Calculated properties

Formula, Space group, Case, Method, Remark, M_tot(with vacancy) − M_tot(pristine) [μB]
Zn2AlO2N, Cmc21, neutral Zn vacancy, DFT (r2SCAN), -, 1.95
Zn2SiO4-III, Pnma, neutral Si vacancy, DFT (r2SCAN), -, 0.00
Li4Cu3Mn3Sn2O16, Cm, neutral O vacancy, r2SCAN+U, -, 2
FeV2Se5, Cmcm, neutral Se vacancy, r2SCAN+rVV10, -, 0.19
Ca₂Pd₂Ge, Fdd2, neutral Ca vacancy (VCa), DFT (r2SCAN), -, 0.00
Au₇Zn, Fm3̄m, neutral Zn vacancy (VZn), DFT (r2SCAN), -, 0.00
BaHf₄N₆, P2₁/m, neutral N vacancy (VN), DFT (r2SCAN), -, 0.00
FeNb4Se8, P63/mmc, neutral Se vacancy, r2SCAN+rVV10, -, 0.20
Sb₄Se₃S₃, Pmc2₁, neutral Sb vacancy (VSb), r2SCAN+rVV10, -, 1
manganese metasilicate, C2/c, neutral O vacancy (VO), r2SCAN+U, -, 0.00
silver thiophosphate, Pmn2₁, neutral Ag vacancy (VAg), DFT (r2SCAN), -, 0.00
Mg2BiN, Cmcm, neutral N vacancy, DFT (r2SCAN), -, 0.00
Mg₂CdZn₂S₅, I4̄m2, neutral Cd vacancy (VCd), DFT (r2SCAN), -, 0.00
Ca₂Au₅Zn₅, Pmmm, neutral Ca vacancy (VCa), DFT (r2SCAN), -, 0.00
SbAs3Se6, P21/m, neutral As vacancy, r2SCAN+rVV10, -, 0.00
MgTi₃N₄, C2/m, neutral N vacancy (VN), DFT (r2SCAN), -, 0.00
orthorhombic calcium titanate, Pnma, neutral O vacancy (VO), DFT (r2SCAN), -, 0.00
Cu2CdSnS4, Pmn21, neutral Cu vacancy, DFT (r2SCAN), -, 0.00
titanium aluminum carbide 312 MAX phase, -, neutral C vacancy (VC), DFT (PBEsol), -, 0.00
double perovskite Ca₂MnReO₆, -, neutral O vacancy (VO), DFT (r2SCAN), -, 2
HoNiIr, Imma, neutral Ni vacancy (VNi), DFT (r2SCAN), 4f moments left out, 0.00
Sc3InS6, R3, neutral S vacancy, DFT (r2SCAN), -, 0.00
Sc₂HfN₃, Immm, neutral N vacancy (VN), DFT (r2SCAN), -, 0.00
Ba₇Sr₅Mo₄N₁₆, P2₁, neutral N vacancy (VN), DFT (r2SCAN), -, 1